Calculations on Mg$_{8}$PdAl$_{15}$O$_{32}$ (space group R$\bar{3}$m) with r2SCAN meta-GGA yield a calculated density of 3.77 g/cm³, an energy relative to competing phases of 16 meV/atom and an E$_{coh}$ of 6.02 eV/atom.

Calculations on an aluminum interstitial defect ($\mathrm{Al_{i}}$) in beta-Si$_{3}$N$_{4}$ (space group P6$_{3}$/m) with r2SCAN meta-GGA (remark: with one Si atom pushed out of its site) yield a single-Al insertion potential of -1.48 V and a V(host + one Al atom) − V(host) of 8.6 Å3.

Calculations on Pd$_{2}$PtCu (space group Cmmm) with r2SCAN meta-GGA yield a magnetic moment per atom of 0.00 μB/atom.

With r2SCAN meta-GGA, we obtain for Ga$_{7}$Ta$_{8}$ReF$_{48}$ (space group P1) a volume of 17.1 Å3/atom.

With HSE06, as a correction to r2SCAN, we obtain for the (101) surface of Tl$_{2}$SnO$_{3}$ (space group Pnma) an ionization energy I from DFT-HSE06 of 4.74 eV and a HSE06 electron affinity of 2.90 eV.

Calculations on Mo$_{5}$AlGe$_{2}$ (space group I4/mcm) with r2SCAN meta-GGA yield a K$_{0}$ of 222 GPa.

With the study of a defect (r2SCAN+rVV10, against HSE06's band edges), we obtain for Si on As's site in luzonite-type In3GaAs4 (space group P-43m) a defect formation energy E$_{f}$ (E$_{F}$ at midgap, most favorable chemical potentials) of 0.92 eV.

Calculations on BaPt$_{2}$S$_{3}$ (space group P4$_{1}$2$_{1}$2) with r2SCAN meta-GGA yield a CBM effective mass of 0.98 m_0.